compound; symmetry; system; functional; remark; result
hexagonal Gd2O3; P-3m1; (01-11) surface, ending in O over Gd, from the bulk band edges; DFT (r2SCAN); -; E_vac − E_VBM 5.57 eV
In3AsSe6; P-1; substitutional Tm impurity at the In site, site 2i at 0.35 0.64 0.64, in the growth that favours it most; r2SCAN+rVV10 with HSE06 band edges; -; midgap formation energy 0.31 eV
ordered Mg0.5Cd0.5Te0.5Se0.5; R3m; (11-20) facet, MgCdTeSe termination above MgCdTeSe; r2SCAN+rVV10; -; calculated surface band gap 1.50 eV
SrSc2(SeO3)4; P-1; substitutional Li impurity at the Sr site, in the growth that favours it most; r2SCAN with HSE06 band edges; further charges may be stable; midgap formation energy -0.13 eV
β-HfMo2O8; -; substitutional Pm impurity at the Hf site; r2SCAN with HSE06 band edges; 4f levels left out; "acceptor level (0/-) above E_v 1.01 eV; acceptor level (0/-) below E_c 3.37 eV"
cubic perovskite CsYbF3; -; (100) facet, a half layer of CsF termination above YbF2; DFT (r2SCAN); -; scalar surface stress ½ Tr f (positive if tensile) 1.3 N/m
A15 Ta3Au; Pm-3n; (211) facet, Ta termination above TaAu; DFT (r2SCAN); -; surface energy 2.42 J/m^2
TlVO(SO4)2; P212121; substitutional F impurity at the O site, site 4a at 0.21 0.23 0.62; hybrid DFT (HSE06); further charges may be stable; "donor level (+/0) above E_v 1.55 eV; donor level (+/0) below E_c 1.17 eV"
CuSbS3; R-3; Sb on Cu's site, in the growth that favours it most; r2SCAN+rVV10 with HSE06 band edges; further charges may be stable; midgap formation energy 0.33 eV
ordered Ge0.4375Si0.5625; Pm; substitutional N impurity at the Ge site, site 1b at 0.38 0.5 1.0; r2SCAN with HSE06 band edges; -; "ZPL energy for hole capture by the -1 charge state 0.56 eV; lattice relaxation energy for hole capture by the -1 charge state 0.28 eV; average phonon energy ⟨ħω⟩ for hole trapping at a defect of charge -1 29 meV; Huang–Rhys factor (lower bound) for hole capture in the -1 charge state 9.9; classical hole capture barrier (q = -1) 0.07 eV"
K2SnBr6 (potassium tin bromide); P4/mnc; (101) facet, Br termination above KBr; r2SCAN+rVV10; -; perpendicular relaxation of the outermost bromine atoms away from the slab's central plane -0.07 Å
VAl2.25Pt0.75; I4/mmm; randomly mixed alloy; DFT (r2SCAN); -; "alloy formation energy relative to the end members -79.6 meV per atom; interaction parameter Ω -0.566 eV per shared site; volumetric mass density 7.29 g/cm3; excess volume relative to Vegard's law 1.2 %"